When ScSe2 (space group P-1) is calculated with r²SCAN+rVV10, the bulk modulus divided by modulus of rigidity is 1.75, the longitudinal speed of sound is 3.62 km s⁻¹, the shear sound velocity is 2.06 km s⁻¹, the mean sound velocity vm is 2.29 km s⁻¹, the T_Debye is 233 K and the lower limit of lattice thermal conductivity is 0.50 W m⁻¹ K⁻¹.

When Cr2MnNiO6 (space group R3) is calculated with r²SCAN+U, the bulk modulus divided by modulus of rigidity is 1.89, the longitudinal speed of sound is 8.40 km s⁻¹, the shear sound velocity is 4.68 km s⁻¹, the mean sound velocity vm is 5.22 km s⁻¹, the T_Debye is 730 K and the lower limit of lattice thermal conductivity is 2.2 W m⁻¹ K⁻¹.